formula; space group; case; functional; result
monoclinic V7Ba8O22; C2/m; neutral vanadium vacancy defect (Va_V), site 4i at 0.05 0 0.13, V-rich; r2SCAN+U; E_form 1.34 eV
K3AlAs2; P-1; Si on Al's site, site 2i at 0.17 0.11 0.51, in the growth that favours it most; r2SCAN+rVV10 with HSE06 band edges; "defect formation energy at the valence band maximum (q = +1) -0.51 eV; defect formation energy at the valence band maximum (q = 0) 0.61 eV; defect formation energy at the valence band maximum (q = -1) 2.07 eV"
monoclinic Ta2Ti2Cu3O12; C2/m; (001) surface plane, 2 O termination above O, from the bulk band edges; HSE06; E_vac − E_CBM 4.92 eV
Cu2SiSe2.25S0.75; Cc; random-alloy phase; r2SCAN; atomic volume 19.8 Å³ per atom